DFT results

Crystal & Space group & System & lab value & Functional & Remark & Result \\
\hline
Mg3TiPd4 & P4/mmm & - & - & DFT-r2SCAN & - & density 7.154 g/cm³; mean distance to the nearest neighbour 2.717 Å; lattice constant a 3.114 Å; lattice constant c 13.08 Å; mean distance from the Ti site to its 14 nearest neighbours 2.885 Å \\
Mg1 O1 & No. 36 & - & Mg1 O1 (periclase, Fm-3m): density = 3.6 g/cm³ (specific gravity) & DFT-r2SCAN & - & density 2.852 g/cm³; mean distance to the nearest neighbour 1.968 Å; mean distance from Mg to its 4 nearest neighbours 1.972 Å \\
Cs2 In1 S4 Sc1 & No. 164 & - & - & DFT-r2SCAN & - & density 4.348 g/cm³; mean distance to the nearest neighbour 2.851 Å; lattice constant a 3.916 Å; lattice constant c 15.93 Å; mean distance from the Cs site to its 6 nearest neighbours 3.438 Å \\
Cs & No. 166 & - & Cs (bcc, Im-3m): density = 1.903 g/cm³ (273 K, given as specific gravity) & DFT-PBEsol & - & density 2.022 g/cm³; mean distance to the nearest neighbour 5.331 Å; lattice constant a 5.397 Å; lattice constant c 12.98 Å; mean distance from the Cs site to its 12 nearest neighbours 5.364 Å \\
Ag1 La2 & No. 123 & - & - & DFT-r2SCAN & - & density 6.902 g/cm³; mean distance to the nearest neighbour 3.369 Å; lattice constant a 3.799 Å; lattice constant c 12.86 Å; mean distance from the Ag site to its 12 nearest neighbours 3.462 Å \\
Ti4InC2S & P-6m2 & - & - & DFT-r2SCAN & - & density 5.471 g/cm³; mean distance to the nearest neighbour 2.291 Å; lattice constant a 3.165 Å; lattice constant c 12.68 Å; mean distance from the C site to its 6 nearest neighbours 2.140 Å \\
Pb3FeNb2O9 & P-3m1 & - & - & DFT-PBEsol & - & density 8.662 g/cm³; mean distance to the nearest neighbour 2.140 Å; lattice constant a 5.662 Å; lattice constant c 6.954 Å; mean distance from the Pb site to its 12 nearest neighbours 2.834 Å \\
Al3 Ga3 In1 N7 & No. 160 & - & - & DFT-r2SCAN & - & density 5.174 g/cm³; mean distance to the nearest neighbour 1.923 Å; lattice constant a 3.186 Å; lattice constant c 55.08 Å; mean distance from the N site to its 4 nearest neighbours 1.959 Å \\
antifluorite Li$_{2}$O & - & +1.5% uniaxial strain along [001] & unstrained Li2O (Fm-3m): density = 2.013 g/cm³ (given as specific gravity) & DFT-r2SCAN & - & density 2.050 g/cm³; mean distance to the nearest neighbour 1.988 Å; shortest distance from Li to its first shell of neighbours 1.988 Å; longest distance from Li to its first shell of neighbours 1.988 Å; mean transverse strain -0.122 % \\
Br2 Cd1 Cl1 Cs1 & No. 11 & - & - & DFT-r2SCAN & - & density 4.181 g/cm³; mean distance to the nearest neighbour 2.792 Å; lattice constant a 8.841 Å; lattice constant b 4.294 Å; lattice constant c 9.407 Å; β of the conventional cell 101.5 ° \\
Hg2 Mg1 Pb1 S1 Te3 & No. 1 & - & - & DFT-PBEsol & - & density 6.880 g/cm³; mean distance to the nearest neighbour 2.650 Å; lattice constant a 6.067 Å; lattice constant b 6.321 Å; lattice constant c 7.390 Å; mean distance from Te to its 4 nearest neighbours 2.903 Å \\
Si2 Y1 Zn2 & No. 12 & - & - & DFT-PBEsol & - & density 5.415 g/cm³; mean distance to the nearest neighbour 2.541 Å; lattice constant a 5.600 Å; lattice constant b 5.604 Å; lattice constant c 6.048 Å; β of the conventional cell 117.0 ° \\
cubic Laves phase LaNi$_{2}$ & - & - & a = 7.387 Å (MgCu2 type) & DFT-r2SCAN & - & density 8.715 g/cm³; mean distance to the nearest neighbour 2.733 Å; lattice constant a 7.310 Å; mean distance from the Ni site to its 6 nearest neighbours 2.585 Å \\
Ca2 Hg1 O3 & No. 166 & - & - & DFT-HSE06 & doubtful: two programs disagree under PBEsol & density 5.645 g/cm³ \\
Ag1 Li1 Se3 Si1 Te1 Zn1 & No. 1 & - & - & DFT-HSE06 & - & density 4.782 g/cm³; mean distance to the nearest neighbour 2.417 Å; lattice constant a 5.670 Å; lattice constant b 5.679 Å; lattice constant c 7.309 Å; mean distance from the Zn site to its 4 nearest neighbours 2.556 Å \\
B2 Cr1 & No. 166 & - & B2 Cr1 (AlB2 type, P6/mmm): density = 5.16 g/cm³ (X-ray) & DFT-r2SCAN & - & density 5.265 g/cm³; mean distance to the nearest neighbour 1.851 Å; lattice constant a 2.904 Å; lattice constant c 19.08 Å; mean distance from the Cr site to its 10 nearest neighbours 2.189 Å \\
CdZrCu4 & F-43m & - & - & DFT-r2SCAN & - & density 8.867 g/cm³; mean distance to the nearest neighbour 2.615 Å; lattice constant a 7.000 Å; mean distance from the Cd site to its 16 nearest neighbours 2.934 Å \\
BeCd4Se5 & R3m & - & - & DFT-r2SCAN & - & density 5.350 g/cm³; mean distance to the nearest neighbour 2.526 Å; lattice constant a 4.193 Å; lattice constant c 52.20 Å; mean distance from the Be site to its 4 nearest neighbours 2.420 Å \\
PbCd2SeS2 & Cm & - & - & DFT-r2SCAN & - & density 5.429 g/cm³; mean distance to the nearest neighbour 2.597 Å; lattice constant a 13.80 Å; lattice constant b 4.297 Å; lattice constant c 6.337 Å; β of the conventional cell 110.5 ° \\
ordered Mg$_{0.25}$Cd$_{0.75}$Te$_{0.5}$S$_{0.25}$Se$_{0.25}$ & No. 6 & - & - & DFT-r2SCAN & - & density 4.973 g/cm³; mean distance to the nearest neighbour 2.639 Å; lattice constant a 7.214 Å; lattice constant b 4.412 Å; lattice constant c 7.636 Å; β of the conventional cell 90.27 ° \\
MgZn2Hg3Se4Te2 & Cm & - & - & DFT-r2SCAN & - & density 6.456 g/cm³; mean distance to the nearest neighbour 2.564 Å; lattice constant a 7.486 Å; lattice constant b 12.90 Å; lattice constant c 7.072 Å; β of the conventional cell 90.13 ° \\
Be1 Te4 Zn3 & No. 156 & - & - & DFT-r2SCAN & - & density 5.479 g/cm³; mean distance to the nearest neighbour 2.573 Å; lattice constant a 4.232 Å; lattice constant c 13.98 Å; mean distance from the Zn site to its 4 nearest neighbours 2.626 Å \\
ordered Hg$_{0.75}$Zn$_{0.25}$Se & No. 121 & - & - & DFT-r2SCAN & - & density 7.381 g/cm³; mean distance to the nearest neighbour 2.542 Å; lattice constant a 6.051 Å; lattice constant c 12.08 Å; mean distance from the Se site to its 4 nearest neighbours 2.622 Å \\
In5Al3Sb8 & Cm & - & - & DFT-HSE06 & - & density 5.161 g/cm³; mean distance to the nearest neighbour 2.732 Å; lattice constant a 29.67 Å; lattice constant b 4.524 Å; lattice constant c 7.841 Å; β of the conventional cell 95.11 ° \\